DFT results

Crystal, Space group, Method, Result
LaTiOsO6, P312, DFT (r2SCAN), first-neighbor distance r(Os–O) 1.96 angstrom; first-neighbor distance r(Ti–O) 1.96 angstrom; first-neighbor distance r(La–O) 2.44 angstrom
RaYAgSe3, Cmcm, r2SCAN+rVV10, first-neighbor distance r(Ag–Se) 2.61 angstrom; first-neighbor distance r(Y–Se) 2.89 angstrom; first-neighbor distance r(Ra–Se) 3.31 angstrom
silver hexafluoroantimonate, Fm-3m, DFT (r2SCAN), first-neighbor distance r(Sb–F) 1.90 angstrom; first-neighbor distance r(Ag–F) 2.42 angstrom
YTaIr2Sb2, Pmn21, DFT (r2SCAN), first-neighbor distance r(Ta–Ir) 2.50 angstrom; first-neighbor distance r(Ir–Sb) 2.64 angstrom; first-neighbor distance r(Y–Ir) 2.83 angstrom
LiTl2HgCl5, Cmc21, r2SCAN+rVV10, first-neighbor distance r(Li–Cl) 2.30 angstrom; first-neighbor distance r(Hg–Cl) 2.56 angstrom; first-neighbor distance r(Tl–Cl) 3.06 angstrom
Nb4AlC2S, P-6m2, DFT (r2SCAN), first-neighbor distance r(Nb–C) 2.18 angstrom; first-neighbor distance r(Nb–S) 2.59 angstrom; first-neighbor distance r(Nb–Al) 2.89 angstrom
SrCa3Ni2, C2/m, r2SCAN+rVV10, shortest Ni–Ni distance 2.30 angstrom; first-neighbor distance r(Ca–Ni) 2.81 angstrom; first-neighbor distance r(Sr–Ni) 3.03 angstrom
Rb2K3US6, C2/m, r2SCAN+rVV10, first-neighbor distance r(U–S) 2.55 angstrom; first-neighbor distance r(K–S) 3.08 angstrom; first-neighbor distance r(Rb–S) 3.25 angstrom
La2RuIr3P4, P-4m2, DFT (r2SCAN), first-neighbor distance r(Ir–P) 2.36 angstrom; first-neighbor distance r(Ru–P) 2.45 angstrom; first-neighbor distance r(La–P) 3.11 angstrom
LaAuSe2, Pbcm, r2SCAN+rVV10, first-neighbor distance r(Au–Se) 2.50 angstrom; first-neighbor distance r(La–Se) 3.03 angstrom
CrFeP, P-62m, DFT (r2SCAN), first-neighbor distance r(Fe–P) 2.22 angstrom; first-neighbor distance r(Cr–P) 2.40 angstrom
Ti3N2, P-3m1, DFT (r2SCAN), first-neighbor distance r(Ti–N) 2.06 angstrom
RbSr3Br7, C2/m, r2SCAN+rVV10, first-neighbor distance r(Sr–Br) 2.97 angstrom; first-neighbor distance r(Rb–Br) 3.35 angstrom
Th3As2N2, C2/m, DFT (r2SCAN), first-neighbor distance r(Th–N) 2.34 angstrom; first-neighbor distance r(Th–As) 2.96 angstrom
MgZr5In3, P63/mcm, DFT (r2SCAN), first-neighbor distance r(Zr–In) 2.91 angstrom; shortest Mg–Mg distance 3.01 angstrom; shortest Zr–Zr distance 3.01 angstrom
C14H11ClN2O, P-1, r2SCAN+rVV10, first-neighbor distance r(H–O) 1.00 angstrom; first-neighbor distance r(H–N) 1.01 angstrom; first-neighbor distance r(C–H) 1.08 angstrom; first-neighbor distance r(C–N) 1.31 angstrom; shortest C–C distance 1.38 angstrom; first-neighbor distance r(C–O) 1.42 angstrom